DFT results

Formula; Theory; Density [g/cm³]; Energy above competing phases [meV/atom]; Cohesive energy [eV/atom]; expt.
matlockite lead chlorofluoride; r2SCAN+rVV10; 7.24; -47; 3.86; density 7.13 g/cm³ (matlockite, calculated from X-ray cell)